First-principles data

[transition-state theory on r2SCAN+rVV10] clean W(110), triethylaluminium adsorbed on a full inhibitor layer of (dimethylamino)trimethylsilane (bound by SiMe3(NMe2) → SiC5H14N* + ½ H2; 2.0 per nm²), less one molecule per cell,, 1.48 nm² supercell, gas pressure 10 Pa (remark: not checked against measurements; with estimated vibrations): lg θeq for molecular adsorption at 250 °C, with no reactions considered = 0.0
[transition-state theory on HSE06-D3(BJ)//r2SCAN+rVV10] amorphous HfO2 with 6.7 OH/nm², tetrakis(dimethylamido)hafnium adsorbed on a full inhibitor layer of iodoethane (bound by EtI → C2H5* + I*; 1.7 per nm²), less one molecule per cell,, 1.19 nm² supercell, gas pressure 10 Pa (remark: not checked against measurements; one patch of a glass that a learned potential made; with estimated vibrations): lg θeq for molecular adsorption at 250 °C, with no reactions considered = -2.7